Cu₂MgSiS₄ (I-42m), (105)-oriented surface by r2SCAN → specific surface energy 0.6 J/m2
zinc-blende CdTe (F-43m), (100) surface by r2SCAN+rVV10 → specific surface energy 0.4 J/m2
Sr₂Nb₅O₉ (P4/mmm), (001)-oriented surface by r2SCAN → specific surface energy 1.2 J/m2
Sc₄TaN₅ (I4/m), (310)-oriented surface by r2SCAN → specific surface energy 1.5 J/m2
hexagonal MnPtGa (P63/mmc), (11-24) surface by r2SCAN → specific surface energy 1.4 J/m2
ZrNiIr (Imma), (100)-oriented surface, non-spin-polarized by r2SCAN → specific surface energy 2.3 J/m2
FeCo3Al2 (P-3m1), (0001) surface by r2SCAN → specific surface energy 2.5 J/m2
Ta₂Co₃Si (P6₃/mmc), (0001)-oriented surface by r2SCAN → specific surface energy 2.7 J/m2
Sc₅AsSe₅ (C2/m), (101)-oriented surface by r2SCAN → specific surface energy 0.6 J/m2
Fe₅Ge₂B (I4/mcm), (321)-oriented surface by r2SCAN → specific surface energy 1.3 J/m2
Nb₅Ga (Cmmm), (131)-oriented surface by r2SCAN → specific surface energy 2.2 J/m2
Nb₃Rh₇ (C2/m), (510)-oriented surface by r2SCAN → specific surface energy 2.3 J/m2
CuCd₃InS₅ (P1), (01-1)-oriented surface by r2SCAN → specific surface energy 0.4 J/m2
MgSnAsP (I2₁2₁2₁), (013)-oriented surface by r2SCAN+rVV10 → specific surface energy 0.9 J/m2
Al₂BiP (I-42d), (112)-oriented surface by r2SCAN+rVV10 → specific surface energy 0.9 J/m2
AgCuCdSiTe₄ (I-4), (100)-oriented surface by r2SCAN → specific surface energy 0.4 J/m2
ZnScGaO₄ (P4₃22), (001)-oriented surface by r2SCAN+rVV10 → specific surface energy 1.5 J/m2
AcIr₂In₂ (P4/nmm), (101)-oriented surface by r2SCAN+rVV10 → specific surface energy 1.4 J/m2
Hf2VIr3 (R-3m), (01-15) surface by r2SCAN → specific surface energy 2.6 J/m2
TiW₇ (R-3m), (11-26)-oriented surface by r2SCAN+rVV10 → specific surface energy 4.2 J/m2
Hg₈In (I4/mmm), (100)-oriented surface by r2SCAN+rVV10 → specific surface energy 0.5 J/m2
Na₇Cd₅ (C2/m), (201)-oriented surface by r2SCAN+rVV10 → specific surface energy 0.4 J/m2
SrRhBi (P21/c), (100) surface by r2SCAN → specific surface energy 0.5 J/m2
DyHfB₄ (P6/mmm), (10-13)-oriented surface by r2SCAN → specific surface energy 2.7 J/m2